First-principles data

| formula | symmetry | case | functional | remark | result |
|---|---|---|---|---|---|
| HfC (hafnium(IV) carbide) | #225 | under uniaxial tension along [100], all other stress components relaxed | r2SCAN | past the first instability in r2SCAN | relative change in volume ΔV/V_0 under 10% tensile strain 6.8 %; relative change in volume ΔV/V_0 under 12.5% tensile strain 8.7 %; relative change in volume ΔV/V_0 under 15% tensile strain 10.6 %; relative change in volume ΔV/V_0 under 17.5% tensile strain 12.4 %; relative change in volume ΔV/V_0 under 20% tensile strain 14.4 %; relative change in volume ΔV/V_0 under 22.5% tensile strain 16.4 % |
| NaCl-type ZnO with 25% Li and 25% Ga substitution on the cation sublattice | - | no applied stress, one SQS realization with cell contents Zn24Li12Ga12O48 | r2SCAN | the same calculation in r2SCAN+rVV10 missed its lab check | E − E_wz 43.3 meV per formula unit |
| gaseous MgCp(iPr) | - | name: (cyclopentadienyl)(isopropyl)magnesium | G0W0@ωB97X-D3(BJ)//ωB97X-D3(BJ) | not checked against measurements | vertical ionization energy from occupied level 14 (counted from the HOMO, degenerate levels as one) 21.7 eV; vertical ionization energy from occupied level 15 (counted from the HOMO, degenerate levels as one) 22.5 eV; vertical ionization energy from occupied level 16 (counted from the HOMO, degenerate levels as one) 23.8 eV; vertical ionization energy from occupied level 17 (counted from the HOMO, degenerate levels as one) 27.0 eV |
| S substituting for Cu at the (112)[1-10] symmetric tilt grain boundary in θ-CuAl2 | - | substituting for Cu 0.3 Å from the boundary plane, one solute atom per 0.83 nm² | r2SCAN | not checked against measurements; the solute relaxes over 1 Å off that site | segregation energy from its most stable form, off the lattice sites beside an empty Cu site, in bulk CuAl2 (negative if bound) -0.99 eV |
| a free-standing (001) film of 6 cation layers cut from monoclinic (P21/c) ZrO2 | - | 2×1 cell, bare, doped with 2 La for Zr and 1 O vacancy per 54 Å² cell, dopants in the second cation layer | r2SCAN+rVV10 | this method missed its lab check; includes a lasting rearrangement of the host; the doped film is only metastable with the dopants in the middle | relative energy of La at this site vs. the film center (negative if more stable here) -0.572 eV per La |
| wurtzite GaN with Be on 25% of the cation sites and Zr on 25% of the cation sites | - | stress-free, one quasi-random Ga24Be12Zr12N48 cell, uniform polarization reversal through the layered hexagonal structure | PBEsol | the same calculation in r2SCAN+rVV10 missed its lab check; real films switch at far lower fields | forward intrinsic coercive field (maximum-slope estimate from the switching path) 22.0 MV/cm; E_c (intrinsic, max. path slope, backward) 18.8 MV/cm |
| gaseous Te(OH)2 | - | name: dihydroxotellurium | binary-encounter-Bethe (BEB) theory on Hartree-Fock orbitals with an ωB97M-V threshold | this method missed its lab check | maximum total electron ionization cross section σ_max 8.00 Å² |
| monoclinic hafnium(IV) oxide | #14 | pair made of an Y atom occupying a Hf lattice site and H at an interstitial site, N↑ − N↓ equivalent to 1 μB at q = -1 and 0 μB at q = -2, higher-lying local minimum at q = -2 | HSE06 + one-dimensional multiphonon theory | one charge is never the lowest (negative U); the pair isn't bound at some charges; one charge would lose its carrier to a band; such values missed their lab check badly, and real capture can be far faster | electron capture cross section by direct multiphonon emission at 300 K for the defect in charge state -1 2.4e-19 cm²; electron capture cross section by direct multiphonon emission at 150 K for the defect in charge state -1 5.3e-22 cm²; electron capture cross section by direct multiphonon emission at 450 K for the defect in charge state -1 3.1e-18 cm²; direct multiphonon electron capture coefficient at 300 K for the defect in charge state -1 2.2e-12 cm³/s; E_σ for electron capture near 300 K, initial charge state q = -1 0.19 eV |